Calculated properties

compound  space group  case  method  result  observed
Zr3GeO8  Pmmm  +1% strain applied along the [010] axis  r²SCAN  lattice parameter along the a axis 3.161 angstrom; cell length b 6.781 angstrom; lattice parameter c 6.812 angstrom; ρ 5.393 g/cm^3; mean nearest-neighbor separation 2.031 angstrom; distance from zirconium to the closest atom in its first coordination shell 2.060 angstrom  -
La2Au2GeIn  P3m1  +1% strain applied along the [1-100] axis  r²SCAN  lattice parameter along the a axis 4.668 angstrom; lattice parameter c 8.106 angstrom; ρ 9.400 g/cm^3; mean nearest-neighbor separation 2.872 angstrom; distance from gold to the closest atom in its first coordination shell 2.724 angstrom; largest Au–ligand distance in the first coordination shell 2.755 angstrom  -
Zn4SSeTe2  P3m1  -  PBEsol  lattice parameter along the a axis 4.085 angstrom; lattice parameter c 13.40 angstrom; ρ 5.382 g/cm^3; mean nearest-neighbor separation 2.463 angstrom  -
ordered NiAs0.5Sb0.5  P-6m2  -  PBEsol  lattice parameter along the a axis 3.762 angstrom; lattice parameter c 5.024 angstrom; ρ 8.468 g/cm^3; mean nearest-neighbor separation 2.455 angstrom; distance from nickel to the closest atom in its first coordination shell 2.401 angstrom; largest Ni–ligand distance in the first coordination shell 2.623 angstrom  -
FePtPdNi  Pmmm  -  PBEsol  lattice parameter along the a axis 3.623 angstrom; cell length b 3.786 angstrom; lattice parameter c 3.806 angstrom; ρ 13.23 g/cm^3; mean nearest-neighbor separation 2.620 angstrom  -
ErNbO4  I-4m2  -  PBEsol  lattice parameter along the a axis 3.993 angstrom; lattice parameter c 10.81 angstrom; ρ 6.247 g/cm^3; mean nearest-neighbor separation 2.005 angstrom; distance from oxygen to the closest atom in its first coordination shell 1.955 angstrom; largest O–ligand distance in the first coordination shell 2.132 angstrom  -
CdI2-type FeBr2  P-3m1  -0.5% strain applied along the [11-20] axis  rev-vdW-DF2  lattice parameter along the a axis 3.673 angstrom; lattice parameter c 6.222 angstrom; ρ 4.942 g/cm^3; mean nearest-neighbor separation 2.599 angstrom; distance from bromine to the closest atom in its first coordination shell 2.599 angstrom; largest Br–ligand distance in the first coordination shell 2.604 angstrom  unstrained FeBr2 (C6, P-3m1): density = 4.636 g/cm³; unstrained FeBr2 (CdI2 type, P-3m1): a = 3.74, c = 6.17 Å
InGaPAs  P3m1  external pressure of 4 GPa  PBEsol  lattice parameter along the a axis 3.977 angstrom; lattice parameter c 6.640 angstrom; ρ 5.303 g/cm^3; mean nearest-neighbor separation 2.425 angstrom; distance from phosphorus to the closest atom in its first coordination shell 2.396 angstrom; largest P–ligand distance in the first coordination shell 2.502 angstrom  -
Ag4Mn2O5  Fddd  -  PBE+U  lattice parameter along the a axis 5.832 angstrom; cell length b 9.564 angstrom; lattice parameter c 21.44 angstrom  -
SnGeSb4Te8  -  2D slab  PBE  lattice parameter along the a axis 4.307 angstrom; cell length b 7.471 angstrom; mean nearest-neighbor separation 2.997 angstrom; vertical distance between the top and bottom atoms 11.34 angstrom; distance from germanium to the closest atom in its first coordination shell 2.804 angstrom; largest Ge–ligand distance in the first coordination shell 2.838 angstrom  -
SnHfO4  P-421m  -  r²SCAN  lattice parameter along the a axis 4.792 angstrom; lattice parameter c 6.427 angstrom; ρ 8.126 g/cm^3; mean nearest-neighbor separation 2.065 angstrom; distance from oxygen to the closest atom in its first coordination shell 2.060 angstrom; largest O–ligand distance in the first coordination shell 2.085 angstrom  -
PtAu  P4/mmm  -  PBEsol  lattice parameter along the a axis 2.812 angstrom; lattice parameter c 4.032 angstrom; ρ 20.42 g/cm^3; mean nearest-neighbor separation 2.812 angstrom; distance from gold to the closest atom in its first coordination shell 2.812 angstrom; largest Au–ligand distance in the first coordination shell 2.832 angstrom  -
KSn2AsBr2  P-6m2  -  PBEsol  lattice parameter along the a axis 4.167 angstrom; lattice parameter c 11.96 angstrom; ρ 4.722 g/cm^3; mean nearest-neighbor separation 3.064 angstrom; distance from tin to the closest atom in its first coordination shell 2.933 angstrom; largest Sn–ligand distance in the first coordination shell 3.354 angstrom  -
Cu6InBi  Pmm2  (001) in-plane biaxial strain of +3%  PBE  lattice parameter along the a axis 4.391 angstrom; cell length b 5.847 angstrom; lattice parameter c 4.932 angstrom; ρ 9.246 g/cm^3; mean nearest-neighbor separation 2.627 angstrom; distance from copper to the closest atom in its first coordination shell 2.514 angstrom  -
β-Ge3N4  P63/m  -  PBEsol  lattice parameter along the a axis 8.057 angstrom; lattice parameter c 3.085 angstrom; ρ 5.246 g/cm^3; mean nearest-neighbor separation 1.837 angstrom; distance from germanium to the closest atom in its first coordination shell 1.835 angstrom; largest Ge–ligand distance in the first coordination shell 1.850 angstrom  a = 8.028, c = 3.077 Å (β); Ge3N4 (phase not stated): density = 5.25 g/cm³ (300 K)
layered LiTiO2  -  -  PBEsol  lattice parameter along the a axis 2.878 angstrom; lattice parameter c 14.82 angstrom; ρ 4.070 g/cm^3; mean nearest-neighbor separation 2.055 angstrom; distance from oxygen to the closest atom in its first coordination shell 2.040 angstrom; largest O–ligand distance in the first coordination shell 2.101 angstrom  LiTiO2 (Fm-3m): density = 3.8 g/cm³ (powder, cubic, disordered Li and Ti)